Crystal  Space group  Functional  Shortest bond length from Nb to its first coordination sphere [Å]  Distance from niobium to the furthest atom in its first coordination sphere [Å]
monoclinic TiNb2Ta2C5  Cm, no. 8  PBE  2.196  2.278
monoclinic VNbO5  Cc, no. 9  PBE  1.826  2.209
monoclinic VNbWSi6  P2, no. 3  PBE  2.583  2.740
Ti4NbN5  C2/m  PBE  2.179  2.191
monoclinic NbTa2Te6  Cm, no. 8  PBE+D3(BJ)  2.669  2.895
monoclinic NbTaY2O8  P2, no. 3  r2SCAN  1.854  1.977
Ta3NbO10  Pm  LDA  1.808  2.190
monoclinic NbTaO5  Pm, no. 6  PBE  1.875  2.283
monoclinic CuCo7Nb4  P2/m, no. 10  PBE  2.754  2.987
monoclinic W3NbS5Se3  Pm, no. 6  PBE+D3(BJ)  2.440  2.560
NbTi3O8  C2/m  PBE  1.999  2.021
monoclinic Nb5TaC3N3  Cm, no. 8  PBEsol  2.167  2.273
TiNbGe2Si2  C2  PBE  2.625  2.886
monoclinic Mo3NbC2N2  Pm, no. 6  r2SCAN  2.206  2.241
NbPt3S6Se2  P2/m  PBE+D3(BJ)  2.452  2.486